[r2SCAN meta-GGA] Sr2NbN3 (C2/c, monoclinic), under biaxial strain of -1% in the (001) plane: reciprocal of the direction-averaged inverse hole effective mass = 1.812 m₀, strain energy = 1.915 meV atom⁻¹, ⟨σ∥⟩ (tension positive) = -1.563 GPa
[HSE06 hybrid DFT] Co2Rh3Al3 (P4/mmm, tetragonal): calculated Eg = 0.00 eV
[evGW@r²SCAN] RbCaH3 (Pm-3m): calculated Eg = 7.35 eV
[r2SCAN meta-GGA] InAl4AsPSb3 (Cm, monoclinic): cell volume per atom = 27.0 Å^3/atom